Crystal, Symmetry, System, Theory, Result
TiMo3N2, Imm2, "(100)-oriented surface, 4.2 Å film", PBE, surface energy 1.96 J/m²
Hf4PdCd, C2/m, "(100) surface, 17.8 Å film", PBE, mean distance to the nearest neighbour 2.950 Å; distance between the film's outermost nuclei 15.55 Å; shortest distance between two atoms 2.892 Å